With rev-vdW-DF2, we obtain for PbCdAsCl (space group P3m1) (at 3 gigapascals) an a of 3.468 Å, a c-axis length of 19.21 Å, a mass density of 7.134 g/cm3, an avg. NN distance r_NN of 2.821 Å, a minimum distance from Pb to its nearest neighbors of 2.836 Å and a maximum first-shell Pb–neighbour separation r_max of 3.468 Å.
With PBEsol+U, we obtain for CuInS2 (space group P63/mmc) a direction-averaged hole mass m_h (harmonic mean) of 0.682 m_0, a Voigt–Reuss–Hill shear modulus of 10.93 GPa, a Young's modulus (Voigt–Reuss–Hill average) of 31.12 GPa, a C11 of 82.83 GPa and a C12 of 38.07 GPa. As measured, CuInS2 (roquesite, I-42d) has a hole mass of 1.3 m_e (Hall effect).
With rev-vdW-DF2, we obtain for CTe3O (space group Cm) a mean atomic volume of 22 Å^3/atom.
Calculations on NbTaC2 (space group P-3m1) with PET-OMAD-S (machine-learned potential) yield a formation energy of -0.3 eV atom⁻¹.
Calculations on beta-SiBr4 with r2SCAN+rVV10 yield a direction-averaged hole mass m_h (harmonic mean) of 2.499 m_0.
Calculations on Na3BrI2 (space group P-3m1) (+3% biaxial strain in the (0001) plane) with PBE yield a relative change in the (0001) interplanar spacing of -2.559 %.
With PBEsol, we obtain for ZnMg3O4 (space group Pm-3m) (remark: doubtful) a direction-averaged hole mass m_h (harmonic mean) of 0.940 m_0.
With r²SCAN, we obtain for WGePt (space group Amm2) a formation energy of 0.1 eV atom⁻¹.